{"compound": "near-interface N vacancy complexed with 2 F atoms for Si3N4 on the polar faces of GaN", "system": "1.4 Å into the GaN from interface 1, the Ga face, (0001), of GaN against Si3N4", "method": "HSE06", "remark": "one site in one model; a lower state of another sort isn't counted; the defect moves or rebonds away from this site; not checked against measurements", "binding energy (positive if bound) relative to 2 separate atoms of interstitial F 4.9 Å into the GaN (Fermi level at the CBM of GaN) [eV]": 4.95}